First-principles data

the gas-phase ion-pair formation e⁻ + Se(OEt)2 → Se(OEt)⁻ + OEt⁺ (rearranged) + e⁻ by PBE0-D3(BJ)//ωB97X-D3(BJ) (remark: not checked against measurements) -> reaction threshold energy from thermochemistry at 0 K 6.89 eV
monoclinic HfO2 [P21/c], C on O's site next to C on O's site, charge -1, spin 1/2, on the O site with 4 Hf at a mean 2.20 Å and the O site with 3 Hf at a mean 2.08 Å, about C1 symmetry, nucleus: Hf with 5 O at 2.03 to 2.46 Å and 2 C at 2.12 to 2.17 Å, 2.17 Å from the atom with the most spin by r2SCAN on HSE06 geometries -> Voronoi spin population of the atom 0.013 electrons
tetragonal (P42/nmc) Hf0.5Zr0.5O2 with Gd on 6.25% of the cation sites, Ce on 3.12% of the cation sites and compensating vacancies on 1.56% of the O sites, stress-free, one quasi-random Zr15Hf14Gd2CeO63 cell by r2SCAN+rVV10 (remark: not checked against measurements) -> mean optical dielectric constant 4.96
the gas-phase dissociative ionization e⁻ + AlMeEt → AlEt + CH3⁺ + 2 e⁻ by ωB97M-V//ωB97X-D3(BJ) (remark: not checked against measurements) -> reaction threshold energy from thermochemistry at 0 K 11.55 eV
Bi_4 supported on Si(100)(2×1)-H, two H per dimer (one on each dimer atom), unreacted with the surface by HSE06+D3(BJ)//r2SCAN+rVV10 (remark: the same calculation in r2SCAN+rVV10 missed its lab check; the flat form isn't level) -> energy of the heaped or upright form less the flat-lying form -1.75 eV
O vacancy near the interface of HfO2/SiO2 on the (110) surface of Si, 0.5 Å into the amorphous SiO2 from interface 1, the upper (110) face of Si against SiO2, total charge 0, reaction: Si-Si + H2 → Si-H + H-Si by DFT (r2SCAN) (remark: one path at one site in one model; only H's modes are counted; not checked against measurements) -> zero-point energy contribution to the forward reaction barrier for hydrogen (¹H) -0.056 eV, ZPE correction to the forward barrier (D) -0.039 eV, ΔZPE of the reverse barrier with hydrogen -0.107 eV, ZPE(transition state) − ZPE(final state) for deuterium -0.076 eV, reaction-energy shift from zero-point motion for ¹H 0.052 eV, ΔE_ZPE (reaction, D) 0.036 eV
PdAl [#198], (110) surface, outer planes as cut: AlPd/Pd/Pd/AlPd at depths of 0.0/0.7/1.0/1.7 Å by r2SCAN+rVV10//rev-vdW-DF2 (remark: not checked against measurements) -> specific surface energy (at mid-range chemical potentials) 2.21 J m⁻²
tetragonal (P42/nmc) HfO2 with Gd on 12.5% of the cation sites, Ti on 6.25% of the cation sites and compensating vacancies on 3.12% of the O sites, stress-free, one quasi-random Hf26Gd4Ti2O62 cell by DFT-PBEsol (remark: the same calculation in r2SCAN+rVV10 missed its lab check; the polar phase is strongly distorted; the tetragonal cell is distorted, and is tetragonal only on average; nearer to cubic than to tetragonal) -> total energy relative to the ferroelectric orthorhombic phase (Pca21) -31.6 meV per formula unit
the reaction HCO* → CO* + H* on Ir(211) by optB88-vdW//rev-vdW-DF2 (remark: the same calculation in rev-vdW-DF2 missed its lab check; the saddle is mainly another motion than the bond's breaking) -> E_TS − E_IS, with the adsorbed reactant as initial state 0.52 eV
NbI5 + AlCl3 → NbClI4 + AlCl2I (gas-phase ligand exchange) by ωB97X-D3(BJ) -> entropy of reaction at 298 K and 1 bar 17.3 J/(mol K), change in zero-point energy on reaction 0.1 kJ/mol
fluorine interstitial (F_i) in a-In-Ga-Zn-O with In:Ga:Zn = 5:1:6, site where it relaxes to a fluoride ion in the -1 charge state, F coordinated to In (2.09 Å) and Zn (2.09 Å), Fermi level at the CBM, relative to ½F2 by HSE06 (relaxed in HSE06) (remark: a learned potential made the glass; not checked against measurements; one site in one model) -> E_f (q = -1) -3.01 eV
SiH2N(CH3)2 on MnP-type RhSi(011), Si-terminated, in the b < a < c axis setting by rev-vdW-DF2 (remark: this method missed its lab check) -> formation energy ΔE_f with respect to gaseous CH4, NH3, SiH4 and H2 -0.75 eV
rutile TiO2 supercell (16 formula units) containing 1 oxygen vacancy and 2 Lu substituting for Ti, lowest-energy arrangement identified, unstressed, P1, a ≤ b in the ideal rutile setting, single-domain constant-strain response at 0 K by DFT-PBEsol (remark: the same calculation in r2SCAN+rVV10 missed its lab check; the rutile cell can't hold a distortion that may lower it; the cell is polar, so this may be a frozen ferroelectric's response; undoped rutile TiO2 comes out much too soft) -> isotropic average of the static dielectric tensor 110, ε_a(0) 67.5, ε_b(0) 69.3, static permittivity ε_c 194
monoclinic ZrO2(-111), hydroxylated (4.5 bridging OH per nm²), reaction [C4H9O]* + Ru(tmm)(CO)3 → [C4H9O]Ru(tmm)(CO)2* + CO (Ru(tmm)(CO)3 = tricarbonyl(trimethylenemethane)ruthenium) at a full inhibitor layer of butanal (bound by butanal + H* → C4H9O*; 3.0 per nm²), at a gas pressure of 10 Pa, in a 1.33 nm² simulation cell by transition-state theory on HSE06-D3(BJ)//r2SCAN+rVV10 (remark: not checked against measurements; an unconfirmed saddle; the separated products may be too high; with estimated vibrations) -> log10 of the net turnover frequency in s⁻¹ at 150 °C, neglecting competing reactions -19.7, log10 of the net turnover frequency in s⁻¹ at 250 °C, neglecting competing reactions -16.0, log10 of the net turnover frequency in s⁻¹ at 350 °C, neglecting competing reactions -13.5
oxygen vacancy (V_O) in amorphous indium zinc oxide with In:Zn = 2:1, E_F = E_CBM, μ = ½E(O2) by HISS (remark: a learned potential made the glass; not checked against measurements; some of its traps are shallow in r2SCAN, and may ionise in a larger cell) -> site-to-site variation (standard deviation) of ΔH_f for the defect with charge 0 0.47 eV
homogeneous gas-phase protolytic reaction between SiHCl3 and HCOOH producing SiHCl2OCHO and HCl by PBE0-D3(BJ)//ωB97X-D3(BJ) -> Δ_rH(298 K) 10.2 kJ/mol